crystal, symmetry, case, theory, cell volume per atom [Å3/atom]
AlGa3Sb4, P-43m, under 2 GPa pressure, PET-OMAD-S (machine-learned potential), 27.6
AlGa3P2Sb2, P3m1, -, r2SCAN, 24.4